ZrCl2F in Cmcm was studied in r2SCAN+D4, for the best-conducting or the mean polarisation, where its ħω at interband Im ε = 1 (best-conducting or mean polarization) equals 0.36 eV and its lowest plasmon excitation energy (polarization-averaged or polarized along the best-conducting direction) equals 2.54 eV.
RbLiBe2F6 in P1 was studied in r2SCAN+rVV10, where its calculated density equals 2.92 g/cm³ and its cohesive energy (E_coh) equals 4.93 eV atom⁻¹.